An Al dopant on a Ga site in molybdenum gallium selenide (Mo$_3$GaSe$_3$) (space group P6$_3$/m) (1 in every 4 substituted) was studied in DFT (PBEsol), where its calculated HOMO-LUMO energy gap ΔE$_{HL}$ equals 0.000 eV.

Within PET-MAD-S 1.6 (machine-learned potential), a neutral In-site vacancy (9-fold site) in sodium indium antimonide (NaInSb) (space group P1) (36-atom supercell, elemental reference states) (remark: doubtful) is found to have a formation energy of 1.34 eV.

Within DFT (PBEsol), a (0 1 0)-oriented surface of yttrium scandium phosphide (YSc$_5$P$_6$) (space group C2/m) (16.9 Å thick layer) is found to have a workfunction of 4.37 eV.

Within DFT (PBEsol), a Bi dopant on a Mg site in güggenite (Cu$_2$MgO$_3$) (1 in every 8 substituted) is found to have a N(E) within ~0.4 eV of E$_F$ of 0.373 states/eV per atom.

Within DFT (PBEsol), intermetallic PdAu$_5$Cu$_4$ (space group Cmmm) is found to have a bulk modulus of 175 GPa.

Within MS0, the (010) surface of PtPdIn (space group C2/m) (8.2 Å film) is found to have a workfunction of 4.68 eV.

A neutral In-on-Sn antisite (4-fold site) in La2Rh4InSn3 (space group P-4m2) (30-atom cell) was studied in SG4, where its N(E) within ~0.4 eV of E$_F$ equals 0.747 states/eV per atom.

Within optB86b-vdW, a (1 1 0)-oriented post-perovskite CaO$_3$Sn surface (6.0 Å thick layer) is found to have a CBM depth below vacuum of 3.52 eV.